DFT results

r2SCAN run on twin boundary on (40-43) in WC-type MoP (remark: not checked against measurements) finished: ideal work of separation referenced to relaxed pristine surfaces = 2.60 J/m2, bulk work of separation W_sep for the same planes as the GB = 4.35 J/m2